1. [Hf(C4H4O5)(H2O)5]2+ cation in aqueous media, dodecahedral, singlet, ligand bound by 1 alcohol O and 2 carboxyl O, protonated at carboxyl O; ligand, in any protonation state: L-malate: ωB97M-V/SMD//B3LYP-D4 with no outer waters highest occupied molecular orbital (HOMO) energy -10.038 eV, LUMO energy (may be a diffuse state) 0.374 eV, Gibbs energy of solvation in a continuum solvent -1008.6 kJ/mol, dipole moment about the center of mass 24.27 D
2. [Sn(C2H3O2)(OH)(H2O)](aq), distorted trigonal pyramidal, singlet, ligand bound by 1 carboxyl O; ligand, in any protonation state: acetate: ωB97M-V/SMD//B3LYP-D4 with no outer waters highest occupied molecular orbital (HOMO) energy -9.591 eV, LUMO energy (may be a diffuse state) 0.754 eV, Gibbs energy of solvation in a continuum solvent -72.8 kJ/mol, magnitude of the dipole moment 5.24 D
3. aqueous [Y(C10H12N2O8)(H2O)2]⁻, dodecahedral, singlet, ligand bound by 2 amine N and 4 carboxyl O; ligand, in any protonation state: ethylenediaminetetraacetate: ωB97M-V/SMD//B3LYP-D4 with no outer waters highest occupied molecular orbital (HOMO) energy -9.671 eV, LUMO energy (may be a diffuse state) 0.678 eV, Gibbs energy of solvation in a continuum solvent -373.9 kJ/mol, dipole moment about the center of mass 0.55 D
4. aqueous [VO(C6H5O2)2(H2O)2]⁺, distorted octahedral, singlet, ligand bound by 2 phenolic O and 1 phenolic OH, protonated at coordinated phenolic O and phenolic O; ligand, in any protonation state: catecholate: ωB97M-V/SMD//B3LYP-D4 with no outer waters highest occupied molecular orbital (HOMO) energy -8.577 eV, LUMO energy (may be a diffuse state) -1.554 eV, Gibbs energy of solvation in a continuum solvent -306.3 kJ/mol, dipole moment about the center of mass 13.38 D
5. [Ga(C3H4N2)2(OH)(H2O)3]2+ cation in aqueous media, octahedral, singlet, ligand bound by 2 ring N, protonated at ring N ×2; ligand, in any protonation state: pyrazole: ωB97M-V/SMD//B3LYP-D4 with no outer waters highest occupied molecular orbital (HOMO) energy -10.114 eV, LUMO energy (may be a diffuse state) 0.382 eV, Gibbs energy of solvation in a continuum solvent -802.5 kJ/mol, dipole moment about the center of mass 9.70 D
6. [WO2(H2PO4)2(OH)(H2O)]⁻ anion in water, distorted octahedral, singlet, ligand bound by 2 phosphoryl O, protonated at phosphoryl O ×4; ligand, in any protonation state: phosphate: ωB97M-V/SMD//B3LYP-D4 with no outer waters highest occupied molecular orbital (HOMO) energy -10.688 eV, LUMO energy (may be a diffuse state) 0.584 eV, Gibbs energy of solvation in a continuum solvent -306.6 kJ/mol, dipole moment about the center of mass 6.92 D
7. aqueous [Zr(C3H2O4)(OH)(H2O)4]⁺ ion, distorted pentagonal bipyramidal, singlet, ligand bound by 2 carboxyl O; ligand, in any protonation state: malonate: ωB97M-V/SMD//B3LYP-D4 with no outer waters highest occupied molecular orbital (HOMO) energy -10.228 eV, LUMO energy (may be a diffuse state) 0.439 eV, Gibbs energy of solvation in a continuum solvent -508.1 kJ/mol, dipole moment about the center of mass 27.54 D
8. [Sb(C10H13N2O8)](aq), roughly square pyramidal, singlet, ligand bound by 2 amine N and 3 carboxyl O, protonated at carboxyl O; ligand, in any protonation state: ethylenediaminetetraacetate: ωB97M-V/SMD//B3LYP-D4 with no outer waters highest occupied molecular orbital (HOMO) energy -9.523 eV, LUMO energy (may be a diffuse state) 0.713 eV, Gibbs energy of solvation in a continuum solvent -207.3 kJ/mol, magnitude of the dipole moment 15.80 D
9. Ce(C3H2O4)3(H2O)2³⁻ (aq), distorted square antiprismatic, doublet, ligand bound by 6 carboxyl O; ligand, in any protonation state: malonate: ωB97M-V/SMD//B3LYP-D4 with no outer waters highest occupied molecular orbital (HOMO) energy -8.124 eV, LUMO energy (may be a diffuse state) 0.678 eV, Gibbs energy of solvation in a continuum solvent -1402.5 kJ/mol, dipole moment about the center of mass 8.31 D
10. [Co(H2PO4)3(H2O)3]⁻ anion in water, octahedral, quartet, ligand bound by 3 phosphoryl O, protonated at phosphoryl O ×6; ligand, in any protonation state: phosphate: ωB97M-V/SMD//B3LYP-D4 with no outer waters highest occupied molecular orbital (HOMO) energy -9.936 eV, LUMO energy (may be a diffuse state) 0.620 eV, Gibbs energy of solvation in a continuum solvent -390.5 kJ/mol, dipole moment about the center of mass 18.27 D
11. Al(C6H4O2)3³⁻ (aq), octahedral, singlet, ligand bound by 6 phenolic O; ligand, in any protonation state: catecholate: ωB97M-V/SMD//B3LYP-D4 with no outer waters highest occupied molecular orbital (HOMO) energy -6.917 eV, LUMO energy (may be a diffuse state) 0.933 eV, Gibbs energy of solvation in a continuum solvent -1452.8 kJ/mol, dipole moment about the center of mass 0.06 D
12. [Cd(SO4)2(H2O)4]²⁻ dianion in the aqueous phase, octahedral, singlet, ligand bound by 2 sulfuryl O; ligand, in any protonation state: sulfate: ωB97M-V/SMD//B3LYP-D4 with no outer waters highest occupied molecular orbital (HOMO) energy -9.755 eV, LUMO energy (may be a diffuse state) 0.605 eV, Gibbs energy of solvation in a continuum solvent -851.9 kJ/mol, dipole moment about the center of mass 19.91 D
13. aqueous [Ti(C2O4)(H2O)4]⁺, octahedral, doublet, ligand bound by 2 carboxyl O; ligand, in any protonation state: oxalate: ωB97M-V/SMD//B3LYP-D4 with no outer waters highest occupied molecular orbital (HOMO) energy -8.997 eV, LUMO energy (may be a diffuse state) 0.182 eV, Gibbs energy of solvation in a continuum solvent -569.3 kJ/mol, dipole moment about the center of mass 28.52 D